According to the study of adsorption in HSE06+D4 (starting from r²SCAN's structures), the (1 0 -1) surface of O6 Sr2 Ta1 Tm1 in P2_1/c has a ΔE_ads(OH) at the HSE06-D4 level of 0.69 eV.